With r2SCAN+rVV10, we obtain for the band of the Si-O stretch of OH bonded to Si (mixed with the bend of OH bonded to Si; motion of the slab's own bonds; the lower in wavenumber of 2 such; 2 modes per cell) at the reacting site before the step O-SiMe3* + SiH(NMe2)3 → O-SiH(NMe2)2* + SiMe3(NMe2) (earlier: SiMe3(NMe2) binds at O-H and loses NMe2 as HNMe2) on low-cristobalite SiO<sub>2</sub>(101) (single-silanol coverage: 4.9 nm⁻²) (cell covering 1.6 square nanometres) (remark: not checked against measurements) an integrated IR absorption intensity per cell, polarised along the surface normal of 200 km/mol.

Calculations on beryllium diffusion via vacancies in hexagonal NbB<sub>2</sub> (space group P6/mmm) (substitutional on the Nb site, paired with V_Nb) with r²SCAN (remark: not checked against measurements; the ideal crystal is unstable in this method) yield a solute–vacancy binding enthalpy at 0 K (positive when the pair is bound) of 0.51 eV.

Calculations on an O atom (neighbours Ga at 1.83 Å (which has 4 O), In at 2.09 Å (6 O), In at 2.27 Å (6 O); 2.55 Å from the defect) at an O vacancy with one H 2.1 Å away (charge -1; as H on metal; the missing O was bonded to 1 In and 3 Zn; the metals nearest to the vacant site are Zn at 1.6 Å, Zn at 1.9 Å, In at 2.0 Å, Zn at 2.7 Å and Zn at 3.3 Å) in amorphous In-Ga-Zn oxide (In:Ga:Zn = 3:1:1) with r2SCAN ΔSCF (remark: not checked against measurements; a learned potential made the glass; it may ionize in a larger cell; metals trap two of the electrons, and in HSE06 such forms are almost never as stable as charge +1; without the cell's charged background, about 0.2 eV higher per unit of positive charge) yield an O 1s core-level binding energy shift relative to the O average in the defect-free film of -0.30 eV.

With r²SCAN, we obtain for interstitial In near the interface of amorphous Al2O3 on amorphous InGaZn4O7 (6.4 Å into the amorphous InGaZn4O7 from interface 1, bonded to 5 O at charge +3) (remark: one site in one model; shallow levels aren't counted; includes a wider rearrangement of the stack; the defect moves or rebonds away from this site) a stable charge state q for any E<sub>F</sub> in the a-InGaZn<sub>4</sub>O<sub>7</sub> gap of 3 e.

Calculations on the band of the Si-H stretch of SiH bonded to three Si (one mode per cell) at the reacting site before the step O-H* + O-HfCl3* → (O)2HfCl2* + HCl (earlier: HfCl4 binds at O-H and loses Cl as HCl) on Si(100)-(2×1):H,OH (one of each per dimer, OH at the same end of every dimer in a row) (cell covering 1.2 square nanometres) with rev-vdW-DF2 yield a bond length averaged over the stretching bonds of 1.501 Å.

With ωB97M-V/C-PCM//B3LYP-D4, we obtain for the aqueous cleavage of the W-O bond of WO2(OH)-OWO2OH (a cluster model of WO3) by water (helped by NH3) (3 further explicit waters, etchant at 1 mol/L, hydrolysis) (remark: this method missed its lab check; the change with temperature is unreliable; the vibrations don't confirm a saddle; the metal has fewer neighbors than in many solids, so may react far more easily than its film; the metal may hold too few waters; ωB97M-V's barriers on metals are below measured ones; forms with a further bridge, which can be much lower, were left out) a lg(k/s⁻¹) per bond from Eyring theory at 80 °C and c(etchant) = 1 mol/L of 6.7.

With HSE06 (partly with r2SCAN force constants) + T-matrix and Boltzmann transport, we obtain for the Mn<sub>In</sub> defect in cubic In<sub>2</sub>O<sub>3</sub> (In site of C2 symmetry, q = +1, 3 unpaired e⁻, no free-carrier scattering, n<sub>d</sub> = 1×10²⁰ cm⁻³) (remark: the same calculation in r2SCAN missed its lab check on dopants that give free carriers; the defect's scattering is probably a little low; leaves out scattering by the defect's spin or reorientation) a LTC at 300 K with the defect modelled solely by changes in interatomic force constants of 12.0 W/(m K).

Calculations on the band of the twist of NH2 bonded to Al and Hf (mixed with the bend of NH bonded to three Al; one mode per cell) at the reacting site after the step N-H* + N-Hf(NH2)3* → (N)2Hf(NH2)2* + NH3 (earlier: HfCl4 binds at N-H and loses Cl as HCl, then NH3 replaces the grafted group's Cl with NH2, releasing HCl (three times)) on AlN(10-10), with one NH2 on each top Al and one H on each top N (0.9 nm² cell) with r2SCAN+rVV10 (remark: not checked against measurements; the product may have lower forms) yield an integrated IR absorption intensity per cell, polarised along the surface normal of 0.1 km/mol.